Computed values

We ran r2SCAN on r2SCAN+rVV10 geometries on a surface Co atom (bonded to 9 Co, and to C of the adsorbate; 0.1 Å above the adsorbate-free surface's top heavy atom; one of 2 alike) beside reacted CoCp2 (split into C10H8Co (on Co) and 2 × H (on Co)) on adsorbate-free Co(0001) (at a coverage of 1.19/nm²) (remark: other products may be lower) and found that its Bader effective charge of cobalt in the ground state is 0.10 e, its Q_Bader of Co (final state, incl. core-hole charge) is -0.03 e, its ground-state local spin moment of Co is 1.64 μ_B and its site-resolved Co spin moment after core-hole creation is 0.37 μ_B.